According to r2SCAN with HSE06 band edges, the oxygen vacancy (Vac_O) in strontium vanadate fluorapatite (V3Sr5O12F) (6h position, fractional coordinates 0.53, 0.13, 0.25, optimal growth conditions for forming this defect) (remark: further charges may be stable) has an E_form at the VBM (q = +2) of -6.53 eV, an E_form at the VBM (q = +1) of -2.93 eV and an E_form at the VBM (q = 0) of 1.08 eV.